DFT results

With r²SCAN, we obtain for an O atom (bonded to 2 In, 1 Ga and 1 Zn; 2.72 Å from the defect) at an O vacancy holding one H (charge -1; as H on metal; the missing O was bonded to 3 In and 1 Zn; nearest metals Zn at 1.6 Å, In at 2.0 Å, In at 2.3 Å, In at 2.5 Å and Ga at 3.6 Å) in amorphous InGaZnO4 (remark: such values missed their lab check; a learned potential made the glass; metals trap two of the electrons, and in HSE06 such forms are almost never as stable as charge +1) a nuclear quadrupole coupling constant C_Q of ¹⁷O of 2.48 MHz and a quadrupole asymmetry parameter η of 0.82.